Calculated properties

crystal; system; theory; remark; result
hydroxylated monoclinic HfO2(001), with 7.6 bridging OH per nm²; O atom (bonded to H and O, and to Hf of the surface) of intact adsorbed H2O2, coverage 0.95 per nm²; r2SCAN ΔSCF on r2SCAN+rVV10 geometries; "its lab check passed, but had no case like this; less sure, as electrons probably drifted into a level that the hole pulls down"; "O 1s BE (vs. E_vac of the adsorbate-free surface, one-point calibration to experiment) 539.94 eV; binding energy offset of the oxygen 1s photoemission peak from the substrate's own peak 4.64 eV; final-state component of the O 1s CLS (referenced to the substrate line) 1.23 eV"
α-cristobalite SiO2(101) with 4.9 single silanols per nm²; "O atom (in C12H14O3Y; bonded to O and C; one of 2 alike) of the adsorbed product of the step O-Y(MeCp)2* + O3 → O-Y(MeCp)(MeCpO3)* (earlier: Y(MeCp)3 binds at O-H and loses MeCp as MeCpH), coverage 0.61 per nm²"; HSE06 ΔSCF on r2SCAN+rVV10 geometries; "its lab check passed, but had no case like this; the product may have lower forms; less sure, as electrons probably drifted into a level that the hole pulls down"; "O 1s BE (vs. E_vac of the adsorbate-free surface, one-point calibration to experiment) 538.84 eV; binding energy offset of the oxygen 1s photoemission peak from the substrate's own peak 0.89 eV"